Computed values

When a Nb atom (in Cl3Nb; bonded to 3 Cl, and to 4 Si and 4 Ni of the surface) of reacted NbCl5 (split into Cl3Nb (on Ni and Si), Cl (on Si) and Cl (on Ni and Si)) on pristine NiSi(010) in the Pnma setting with b as the smallest lattice parameter (coverage 0.89 × 10¹⁴ cm⁻²) is calculated with RPBE ΔSCF on r²SCAN+rVV10 geometries (remark: its lab check passed, but had no case like this; the thin slab distorts; the surface is metastable, as it has a lower form; its calibration, in a metal, may not carry over; other products may be lower; less sure for a transition metal in a compound), the Nb 3d5/2 BE (vs. E_F, one-point calibration to experiment) is 203.45 eV.
When a Nb atom (bonded to 5 Cl, and to O of the surface) of intact adsorbed NbCl5 on hydroxylated monoclinic HfO2(-111) surface (2.3 terminal OH/nm², 2.3 bridging OH/nm²) (coverage 0.76 × 10¹⁴ cm⁻²) is calculated with PBEsol ΔSCF on r²SCAN+rVV10 geometries (remark: its lab check passed, but had no case like this; its calibration, in a metal, may not carry over; a bond of the surface opens; less sure, as electrons probably drifted into a level that the hole pulls down; less sure for a transition metal in a compound), the Nb 3d5/2 BE (vs. E_vac of the adsorbate-free surface, one-point calibration to experiment) is 212.11 eV.